C<sub>10</sub>H<sub>16</sub>N<sub>2</sub>O<sub>3</sub>S<sub>4</sub> [C2/c]
functional: rVV10
lowest optical phonon at the zone centre (negative if imaginary): 33.18 cm⁻¹

S<sub>2</sub>Sb<sub>6</sub>Te<sub>7</sub> [C2/m]
functional: MACE-MPA-0+D3(BJ) (machine-learned potential)
lowest optical phonon at the zone centre (negative if imaginary): 35.59 cm⁻¹

Sc4SiSe3 [Cmmm]
functional: PET-OMat-S (machine-learned potential)
lowest optical phonon at the zone centre (negative if imaginary): 97.25 cm⁻¹

IrNiRh<sub>4</sub>Zr<sub>2</sub> [Cmmm]
functional: MACE-MPA-0 (machine-learned potential)
lowest optical phonon at the zone centre (negative if imaginary): 99.43 cm⁻¹

TeV<sub>3</sub> [I-42m]
functional: PET-OMAD-S (machine-learned potential)
lowest optical phonon at the zone centre (negative if imaginary): 28.90 cm⁻¹

Ta4VMn5 [P4/mmm]
functional: HSE06 hybrid DFT
lowest optical phonon at the zone centre (negative if imaginary): 60.13 cm⁻¹

Cl [Cmce], under 3 GPa
functional: HSE06+D3
lowest optical phonon at the zone centre (negative if imaginary): 51.78 cm⁻¹

Li<sub>4</sub>O<sub>5</sub>U [I4/m], biaxial ε<sub>∥</sub> = +1.5%, (001) plane
functional: N12
lowest optical phonon at the zone centre (negative if imaginary): 145.6 cm⁻¹
mean electronic relative permittivity: 4.185
long-wavelength refractive index (mean over directions): 2.046
birefringence (extraordinary less ordinary index): 0.085